bare (0001)-oriented ruthenium surface, Ru atom (bonded to 6 C, and to 3 Ru of the surface) of intact adsorbed (2,4-dimethylpentadienyl)(ethylcyclopentadienyl)ruthenium, coverage 0.99 per nm²; r2SCAN on r2SCAN+rVV10 geometries (remark: partly dissociated, with a bond stretched by over 18%); Bader charge of Ru (ground state) 0.46 e; Bader charge of Ru (with the core hole, counting its charge) 0.12 e; adsorbate's gain of Bader electrons with the core hole (which overstates the charge transfer) 1.06